Simulation summary

crystal  space group  method  static dielectric constant ε0
tetragonal AlNaSe2  I-42d  N12  8.0